reaction Ir(CH2CHCHCH2)(Cp)* + O* → Ir(Cp)* + CH2CHCHCH2O* on Ir(211) by harmonic transition-state theory on RPBE//rev-vdW-DF2 (remark: the barrier may be far too high, as the path may not begin at the reactant's lowest pose; only an estimate, as no saddle converged) => log10 of the forward rate constant in s⁻¹ (200 °C, per site at unit coverages) -5.8, log10 of the forward rate constant in s⁻¹ (300 °C, per site at unit coverages) -2.2, log10 of the forward rate constant in s⁻¹ (400 °C, per site at unit coverages) 0.3, log10 of the backward rate constant in s⁻¹ (300 °C, per site at unit coverages) -14.7
reaction chain-C6* → CCCC* + C2* on Si-terminated C54-TiSi2(111), chain-C6: a chain of bare carbon atoms by harmonic transition-state theory on rev-vdW-DF2 (remark: this method missed its lab check on barriers; the surface itself rearranges) => log10 of the forward rate constant in s⁻¹ (200 °C) 3.4, log10 of the forward rate constant in s⁻¹ (300 °C) 5.2, log10 of the forward rate constant in s⁻¹ (400 °C) 6.4, log10 of the backward rate constant in s⁻¹ (300 °C, per site at unit coverages) 9.9
the reaction Ta(C2H5)F4* → Ta(C2H4)F4* + H* on Al-terminated Al3Ta(110) by harmonic transition-state theory on r2SCAN+rVV10//rev-vdW-DF2 (remark: the same calculation in rev-vdW-DF2 missed its lab check on barriers; the barrier may be too low, as DFT didn't follow the whole path) => log10 of the forward rate constant in s⁻¹ (200 °C) 4.7, log10 of the forward rate constant in s⁻¹ (300 °C) 6.1, log10 of the forward rate constant in s⁻¹ (400 °C) 7.0, log10 of the backward rate constant in s⁻¹ (300 °C, per site at unit coverages) 8.3
H atom transfer from adsorbed CH3CHCH to the Si-terminated (112) surface of tetragonal WSi2, leaving CH2CHCH* by harmonic transition-state theory on rev-vdW-DF2 (remark: this method missed its lab check on barriers) => log10 of the forward rate constant in s⁻¹ (200 °C) 5.8, log10 of the forward rate constant in s⁻¹ (300 °C) 6.8, log10 of the forward rate constant in s⁻¹ (400 °C) 7.6, log10 of the backward rate constant in s⁻¹ (300 °C, per site at unit coverages) 4.6